Formula & Symmetry & Case & Method & Remark & Result \\
\hline
GaCa$_3$O & Pm-3m & - & r²SCAN & - & lattice constant a 4.774 Å \\
Al$_2$Mo$_2$Ti$_3$C$_3$ & R3m & neutral interstitial O (O$_{i}$), 40-atom cell & GGA-PBEsol & - & density of states within about 0.4 eV of the Fermi level 0.439 states/eV per atom \\
Hg$_2$Cd$_2$SeTe$_3$ & P-4m2 & substitutional Zn impurity at the Hg site (ZnHg), 1 in 8 & GGA-PBEsol & - & substitution energy -0.48 eV \\
InZnMg & P-6m2 & - & rVV10 & doubtful: it includes the strain energy of another functional's geometry & formation energy 0.03 eV per atom \\
Zn$_6$PdCo & P4/mmm & neutral Pd-site vacancy (VPd), 32-atom cell & r²SCAN & - & density of states within about 0.4 eV of the Fermi level 0.474 states/eV per atom \\
Pt$_2$MgSi$_2$ & C2/m & (010) facet, 10.3 Å film & WC & - & work function 4.48 eV \\
CsLiCl2 & P4/nmm & Se substituting for Cl (6-fold site), 1 in 16 & HSE & doubtful: it includes the strain energy of another functional's geometry & substitution energy 3.40 eV \\
ZnGdAsO & P4/nmm & - & GGA-PBEsol & - & magnetic moment 1.75 μB per atom \\